Computed values

With HSE06 ΔSCF on r2SCAN+rVV10 geometries, we obtain for a surface Al atom (bonded to F and 4 O, and to Cl of the adsorbate; 1.9 Å below the adsorbate-free surface's top heavy atom) beside intact adsorbed SiHCl3 on Al2O3 (amorphous, 7.2 surface F per nm²) (coverage 0.90 per nm²) (remark: its lab check passed, but had no case like this; one small patch, and a learned potential made the glass; the surface is metastable, as it has a lower form; at best metastable, as a reacted form is lower) an Al 2p3/2 core-level shift with respect to the substrate line of 0.73 eV. With r2SCAN ΔSCF on r2SCAN+rVV10 geometries, we obtain for a surface Al atom (bonded to 3 N and F; 1.8 Å below the adsorbate-free surface's top heavy atom; Al-N 1.86 to 1.93 Å, Al-F 1.90 Å) beside intact adsorbed AlCl3 on AlN(0001) with 0.75 F per top-layer Al atom (coverage 1.00 per nm²) (remark: its lab check passed, but had no case like this; the slab has an unscreened polarization field; partly dissociated, with a bond stretched by over 18%; the slab's own field lowers the top's lines by roughly 0.55 eV against the substrate's; at best metastable, as a reacted form is lower; a bond of the surface opens) an Al 2p3/2 core-level shift with respect to the substrate line of 0.84 eV and a ΔBE_initial(Al 2p3/2) vs. substrate peak of 0.55 eV. With HSE06 ΔSCF on r2SCAN+rVV10 geometries, we obtain for an Al atom (in C4H10Al; bonded to 2 C, and to 2 F of the surface) of reacted AlEt3 (split into C4H10AlF (with F from the slab, on F) and C2H5 (on Si)) on Si(100)-(2×1), with one F on each dimer atom (coverage 0.85 per nm²) (remark: not checked against measurements; other products may be lower) a ΔBE(Al 2p3/2) relative to Al bound to 3 C in TEAl vapor of 0.61 eV. Calculations on a surface Al atom (bonded to 6 Ni and 2 Al, and to N of the adsorbate; 0.2 Å above the adsorbate-free surface's top heavy atom) beside intact adsorbed EtNH2 on clean NiAl(110) surface (coverage 1.08 per nm²) with PBEsol ΔSCF on r2SCAN+rVV10 geometries (remark: its lab check passed, but had no case like this) yield an Al 2p3/2 core-level shift with respect to the substrate line of 0.31 eV.